DFT results

| formula | case | theory | remark | ¹⁷O quadrupolar coupling constant C_Q [MHz] |
|---|---|---|---|---|
| low-density amorphous structure of InGaZnO4 at 4.75 grams per cubic centimetre | O atom (bonded to 2 In and 1 Ga at 1.82 to 2.16 Å), defect-free, quenched sample 2 | LAK on r²SCAN geometries | such values missed their lab check; a learned potential made the glass | 4.77 |